Computed values

- malayaite (CaSnSiO$_5$), Fe$_{\mathrm{Sn}}$, 1 out of 4: GGA-PBE cell length a 6.727 Å, unit-cell edge length b 8.975 Å, lattice constant c 7.189 Å, average bond length at the dopant site (6 nearest neighbors) 1.983 Å, lattice volume change on a per-atom basis -2.475 %